{"compound": "Al₄BiP₂Sb", "space_group": "Pmm2", "system": "-2.4% strain applied along the [010] axis", "method": "PBEsol", "longest Bi–neighbour distance in the first coordination sphere [Å]": 2.668, "mean transverse normal strain [%]": 0.621}